Computed values

[PBE+U] FeHfNb2O8 [P2]: cell length a = 4.855 Å, cell parameter along the b axis = 5.809 Å, length of lattice vector c = 5.171 Å, β (conventional cell) = 90.60 degrees
[r2SCAN+rVV10] Co3NiSiPb [P3m1], uniaxial strain ∥ [0001]: -1.5%: calculated Eg = 0.0 eV
[SevenNet-l3i5 (machine-learned potential)] PdFe [Pm-3m], same cell size and shape as CoFe (remark: without LO-TO splitting): top zone-centre optical mode = 225 cm^-1
[DFT-PBEsol] Pb3Zn3S2Se4 [P4mm] (remark: doubtful): density of states within about 0.4 eV of the Fermi energy = 0.135 states/eV per atom
[DFT-PBE] Co2P [Fm-3m], same cell size and shape as Ir2P: Fermi-surface average of vF = 3.280 10⁵ m/s, largest single-site spin moment (m_max) = 0.000 μ_B
[MACE-MPA-0 (machine-learned potential)] Co11Pd3 [P3m1], -2.4% biaxial strain in the (0001) plane: atomic volume = 12 Å^3/atom
[DFT-PBEsol] ordered MgSe0.25Te0.75 [P3m1]: me* = 0.20 m_e
[DFT-PBE] WVO4 [Cmmm]: electronic DOS g(EF) = 0.429 states/eV per atom, spin polarisation in the vicinity of the Fermi level = 66.36 %, largest single-site spin moment (m_max) = 1.678 μ_B
[PBE+U] Li3Fe4CoO8 [P-1]: magnetization M = 0.2 μB per atom
[AM05] C15 Au2Na, uniaxial strain ∥ [110]: +1.5%: density of states within about 0.2 eV of the Fermi energy = 0.245 states/eV per atom
[r2SCAN+rVV10] α-GeSe, uniaxial strain ∥ [001]: -1.5%: average transverse strain = 0.412 %
[DFT-PBEsol] TaV [Cmmm]: density of states within about 0.2 eV of the Fermi energy = 1.626 states/eV per atom, Fermi-surface average of vF = 4.052 10⁵ m/s
[DFT (LDA)] Ru2GeO [P-6m2] (remark: doubtful: it includes the strain energy of another functional's geometry): enthalpy of formation = -0.1 eV atom⁻¹
[DFT-PBEsol] ZnLiAl [P4mm] (remark: doubtful: the cell is unstable against strain in DFT): C11 = 71.97 GPa, C12 = 46.93 GPa, C13 = 18.99 GPa, C33 = 100.5 GPa, C44 = -59.38 GPa
[PBEsol+SOC] WP [P-6m2]: density of states within about 0.2 eV of the Fermi energy = 0.379 states/eV per atom, Fermi-surface average of vF = 6.787 10⁵ m/s
[DFT-PBE] TiWAg2S4 [P3m1], pressure: 1 GPa: cell length a = 3.241 Å, length of lattice vector c = 15.74 Å, crystallographic density Dx = 6.676 g/cm3, avg. NN distance rNN = 2.444 Å, average nearest-neighbor distance at the 6-coordinate Ti site = 2.413 Å